First-principles data

VNb4MgO12 (P1) by HSE06 hybrid DFT → sizes of the largest moments within atomic spheres (V) 2.00 μB
CoSrO3 (Cmc21) by r²SCAN+U → plasma frequency 1.58 eV, rms Fermi velocity 3.43 ×10⁵ m/s, resistivity times mean free path 78.2 ×10⁻¹⁶ Ω m², lowest plasma frequency 1.08 eV, highest plasma frequency 1.88 eV, resistivity times mean free path along best axis 59.1 ×10⁻¹⁶ Ω m²
GaCo3Mg2 (R-3m) by r2SCAN meta-GGA → bulk modulus 117 GPa
AlFeHf (Amm2) by r2SCAN meta-GGA → mean Bader charge (Hf) 1.17 e, mean Bader charge (Fe) -1.27 e, mean Bader charge (Al) 0.10 e
CoMg3Sc4 (P4/mmm) by r2SCAN meta-GGA → interband ε2 (0.5 eV) 50, interband ε2 (0.75 eV) 42, interband ε2 (1 eV) 32, interband ε2 (1.25 eV) 25, interband ε2 (1.5 eV) 18, interband ε2 (2 eV) 14
Hf3CoAl3Si2 (P-62m) by r2SCAN meta-GGA → nearest neighbours (Co–Al) 2.48 Å, nearest neighbours (Al–Si) 2.57 Å, nearest neighbours (Hf–Co) 2.61 Å
Mn23Ho6 (Fm-3m) by r2SCAN meta-GGA (remark: 4f moments left out) → log moment slope with log volume 0.63, hydrostatic bulk modulus 69.0 GPa
TcY3Na3O8 (R-3m) by r2SCAN meta-GGA → electrons per atom (filled shells, Y 4d) 1.2, band centre from the valence band top (filled shells, Y 4d) -3.71 eV, electrons per atom (filled shells, Tc 4d) 4.8, band centre from the valence band top (filled shells, Tc 4d) -3.17 eV, electrons per atom (filled shells, O 2p) 5.0, band centre from the valence band top (filled shells, O 2p) -3.16 eV
AlPd2Sc3 (P4/mmm) by r2SCAN meta-GGA → states at the Fermi level per eV per atom of its element (Sc 3d) 0.78, states at the Fermi level per eV per atom of its element (Pd 4d) 0.28, states at the Fermi level per eV per atom of its element (Al 3p) 0.44
Ir2Rh2CoCa2B4 (Fmmm) by r2SCAN meta-GGA → resistivity times mean free path along worst axis 28.7 ×10⁻¹⁶ Ω m²
GeRuS (Pmn21) by r²SCAN shifted to the HSE06 gap → refractive index at 589 nm (along a) 5.33, refractive index at 589 nm (along b) 5.15, refractive index at 589 nm (along c) 4.79
CdLi3Na3Cl8 (R-3m) by r2SCAN meta-GGA → hole mass (in the ab plane) 2.6 m_e, hole mass (along c) 5.0 m_e